Calculations on SrBi2O4 (C2/m) (scheme: MBD-FI, parts: layers) with HSE06+MBD-FI (on r2SCAN+rVV10's structures) yield an exfoliation energy at the HSE06+MBD-FI level of 14.7 meV/Å².

Calculations on MnMoTeO6 (P21212) (scheme: MBD-FI, parts: layers) with HSE06+MBD-FI (on r2SCAN+U+rVV10's structures) yield an exfoliation energy at the HSE06+MBD-FI level of 25.5 meV/Å².

Calculations on Bi2Sn3Te6 (R-3m) (scheme: MBD-FI, parts: layers) with HSE06+MBD-FI (on r2SCAN+rVV10's structures) yield an exfoliation energy at the HSE06+MBD-FI level of 14.2 meV/Å².

Calculations on As2MoO7 (No. 14) (scheme: MBD-FI, parts: layers) with HSE06+MBD-FI (on r2SCAN+D4's structures) yield an exfoliation energy at the HSE06+MBD-FI level of 14.7 meV/Å².